Simulation summary

Formula	Space group	System	Theory	Remark	Result
N dopant at the O site of amorphous In-Ga-O with cation ratio In:Ga = 2:1	-	parent site O, CN = 3: Ga (1.83 Å), In (2.03 Å), In (2.11 Å)	DD-PBE0	a learned potential made the glass; not checked against measurements, and a related check on crystals missed; a single hole may be bound too weakly; one site in one model	effective electron–electron correlation energy U 0.11 eV
amorphous In-Ga-Zn oxide (In:Ga:Zn = 10:1:1)	-	O atom (bonded to 4 In; 2.29 Å from the defect) at interstitial H (charge +1; as a hydroxyl; nearest metals In at 2.5 Å, In at 2.6 Å, In at 2.6 Å, In at 2.9 Å and In at 3.1 Å)	LAK on r2SCAN geometries	such values missed their lab check; a learned potential made the glass; the sign means little, as η is near 1	C_Q(¹⁷O) 1.70 MHz
SiH3SiH2 adsorbed on Ru(0001) precovered with 11.8 Si per nm²	-	1.02 nm² cell	r2SCAN+rVV10//rev-vdW-DF2	the same calculation in rev-vdW-DF2 missed its lab check on clean surfaces; the surface itself rearranges; the layer rearranges into a lower form than its reference; an adsorbate has partly split; an adsorbed state may be short-lived	ΔΔE_ads vs. clean surface (positive = weaker binding) 4.00 eV
perovskite CaZrO3	-	(001) film at -2% biaxial strain, space group P21/m	r2SCAN+rVV10	not checked against measurements	strain energy E$_{strain}$ relative to the zero-stress cell 53.2 meV per formula unit; average biaxial stress (+ tensile, − compressive) -6.8 GPa
vapor-phase conversion of Al(CH$_{3}$)$_{2}$Cl and Zn(C$_{2}$H$_{5}$)$_{2}$ into Al(C$_{2}$H$_{5}$)(CH$_{3}$)Cl and Zn(C$_{2}$H$_{5}$)(CH$_{3}$) by exchange of ligands	-	-	ωB97X-D3(BJ)	-	length of the new aluminum–carbon bond in the first reaction product 1.94 Å; first-product Mayer bond order for the newly created Al–C bond 1.05; Hirshfeld partial charge on the Al atom of the first product 0.57 e; Zn–C internuclear separation for the new bond in the second-listed product 1.94 Å; BO_Mayer(Zn–C) of the new bond in product 2 1.01; Hirshfeld atomic charge of Zn in the second reaction product 0.48 e
the gas-phase dissociation Ru(Me-amd)2 → Ru(Me-amd) + Me-amd	-	Me-amd: N,N'-dimethylacetamidinato	B2GP-PLYP-D3(BJ)//ωB97X-D3(BJ)	not checked against measurements; a ground state's spin is unsure	bond strength (BDE, 0 K) 4.71 eV
beta-Ga$_{2}$O$_{3}$	-	silicon incorporated on the gallium sublattice (SiGa), charge +1, on the Ga site with 4 O at 1.84 to 1.87 Å, atom: O with 1 Si at 1.66 Å and 1 Ga at 2.07 Å, 1.7 Å from the defect	r2SCAN ΔSCF	such values missed their lab check	ΔE$_{B}$(O 1s) relative to the same site in the perfect lattice 0.71 eV; O 1s XPS chemical shift vs. the mean of all oxygen sites in the defect-free crystal 0.81 eV; initial-state contribution to the O 1s core-level shift relative to the same site in the perfect crystal 0.40 eV; final-state term of the O 1s CLS (referenced to the equivalent site in the defect-free bulk) 0.31 eV
gas-phase dissociative ionization e⁻ + SbH2(tBu) → SbH2 + tBu⁺ + 2 e⁻	-	-	CCSD(T)//ωB97X-D3(BJ)	not checked against measurements	0 K thermochemical limit for the reaction 8.89 eV
gas-phase reaction PBr3 + H2O → PBr2(OH) + HBr	-	-	transition-state theory on CCSD(T)//PBE0-D3(BJ)	not checked against measurements; the barrier from the reactants' complex may be much higher	log10 k$_{eff}$ (s⁻¹) per molecule at 100 Pa co-reactant pressure and 200 °C -17.7; log10 k$_{eff}$ (s⁻¹) per molecule at 100 Pa co-reactant pressure and 300 °C -14.1; log10 k$_{eff}$ (s⁻¹) per molecule at 100 Pa co-reactant pressure and 400 °C -11.6
bond-breaking step that turns adsorbed CH$_{3}$CH(CH$_{3}$)NCH into adsorbed CH$_{3}$CH(CH$_{2}$)NCH plus hydrogen adatom on Al/Co-terminated CoAl(110)	-	-	rev-vdW-DF2	-	C–H distance in the transition state, breaking bond 1.54 Å; TS imaginary mode frequency with a frozen slab (absolute value) 1004 cm⁻¹; net atomic Bader charges summed over the adsorbate in the transition state -1.18 e; change in forward activation energy on including zero-point energy -0.17 eV
AlH2(N(CH3)2) adsorbed on Al-terminated θ-CuAl2(001)	-	-	r2SCAN+rVV10//rev-vdW-DF2	the same calculation in rev-vdW-DF2 missed its lab check on binding energies; some starts fell apart, so it may be short-lived	harmonic ΔG$_{ads}$ at 200 °C, 10 Pa -1.16 eV; harmonic ΔG$_{ads}$ at 300 °C, 10 Pa -0.88 eV; harmonic ΔG$_{ads}$ at 400 °C, 10 Pa -0.60 eV
amorphous Ga-Zn mixed oxide with a molar Ga-to-Zn ratio of 1:5	-	Zn atom (bonded to 4 O; 2.92 Å from the defect) at an O vacancy holding two H (charge +2; as one H on metal and a hydroxyl; the missing O was bonded to 4 Zn; nearest metals Zn at 2.1 Å, Zn at 2.2 Å, Zn at 2.3 Å, Zn at 2.8 Å and Zn at 3.7 Å)	r²SCAN	such values missed their lab check; a learned potential made the glass; the sign means little, as η is near 1	⁶⁷Zn quadrupolar coupling constant C_Q -5.4 MHz; electric-field-gradient (EFG) asymmetry η 1
rutile TiO2	P42/mnm	Cu on Ti's site, charge +2, spin 5/2, about C1 symmetry, nucleus: Ti with 6 O at 1.82 to 2.13 Å, 3.19 Å from the atom with the most spin	HSE	hardly checked against measurements for such a metal; a lower, rearranged state exists	⁴⁷Ti principal hyperfine coupling constant (smallest in magnitude) 1.43 MHz; ⁴⁷Ti hyperfine matrix eigenvalue with the second-largest absolute value 1.54 MHz; principal titanium-47 hyperfine parameter of greatest magnitude 1.64 MHz; core correction A$_{1c}$ to the isotropic ⁴⁷Ti HFCC -0.36 MHz
Au	Fm-3m	free-standing 0.95 nm thick (111) film, 4 atomic layers, 300 K, current along [10-1]	PBEsol + non-self-consistent spin-orbit coupling on rescaled r2SCAN geometries	not checked against measurements	ballistic conductance per unit width at E − E$_{F}$ = -0.2 eV 11.4 G₀/nm; ballistic conductance per unit width at E − E$_{F}$ = -0.1 eV 11.5 G₀/nm; ballistic conductance per unit width at E − E$_{F}$ = +0.1 eV 11.8 G₀/nm; ballistic conductance per unit width at E − E$_{F}$ = +0.2 eV 12.0 G₀/nm
reaction Rh(acac)(cod)(g) + 11/2 N2H4(g) → Rh(s) + 11 HCN(g) + 2 CO(g) + 15 H2(g)	-	acac: acetylacetonate, cod: 1,5-cyclooctadiene	CCSD(T) with measured sublimation enthalpies	-	ΔH(298 K) of reaction 9.93 eV
the reaction MoONCl3* → MoOCl3* + N* on Mo/N-terminated β-Mo2N(001)	-	-	harmonic transition-state theory on optB88-vdW//rev-vdW-DF2	the same calculation in rev-vdW-DF2 missed its lab check on barriers; the saddle has no imaginary mode on a rigid slab; the program warned about an electronic state	log10 of the forward rate coefficient in s⁻¹ at 200 °C -3.8; log10 of the forward rate coefficient in s⁻¹ at 300 °C -0.9; log10 of the forward rate coefficient in s⁻¹ at 400 °C 1.1; log10 of the reverse rate constant in s⁻¹ at 300 °C, per site at unit coverages -13.0